Calculations on a regular Si-O bond near the interface of SiO2-covered Si0.5Ge0.5(001) strained to the Si lattice constant (0.6 Å into the Si0.5Ge0.5 from interface 1, total charge 0, reaction: Si-O + H2O → Si-OH + H-O) with DFT-r2SCAN (remark: one path at one site in one model; not checked against measurements) yield an energy of the initial state relative to the neutral site alone and H2O in the gas of -0.06 eV, an energy of the transition state relative to the neutral site alone and H2O in the gas of 1.57 eV and an energy of the final state relative to the neutral site alone and H2O in the gas of 1.02 eV. With RPBE, we obtain for an O vacancy near the interface of HfO2/SiO2 on Si0.5Ge0.5(001) strained to Si (1.1 Å into the amorphous SiO2 from interface 1, the upper (001) face of Si0.5Ge0.5 against SiO2, total charge 0, reaction: Si-Si + H2O → Si-OH + H-Si) (remark: one path at one site in one model; may include a change elsewhere in the stack; not checked against measurements) an energy of the initial state relative to the neutral site alone and H2O in the gas of 0.23 eV, an energy of the transition state relative to the neutral site alone and H2O in the gas of 1.16 eV and an energy of the final state relative to the neutral site alone and H2O in the gas of -1.04 eV. With r2SCAN+rVV10, we obtain for a regular Si-O bond adjacent to the Si4O5N2/Si(001) interface (1.4 Å into the amorphous Si4O5N2 from interface 1, total charge 0, reaction: among the atoms of Si-O + H2O, a step that breaks O-H and forms Si-O and O-H) (remark: one path at one site in one model; not checked against measurements) an energy of the initial state relative to the neutral site alone and H2O in the gas of -0.56 eV and an energy of the final state relative to the neutral site alone and H2O in the gas of 0.34 eV. Calculations on a regular Si-O bond near the interface of nitrided SiO2 on Si(001) (0.9 Å into the amorphous SiO2 from interface 1, total charge 0, reaction: among the atoms of Si-O + H2O, a step that breaks O-H and forms Si-O and O-H) with RPBE (remark: one path at one site in one model; the reactants have a lower arrangement; not checked against measurements) yield an energy of the initial state relative to the neutral site alone and H2O in the gas of 0.37 eV.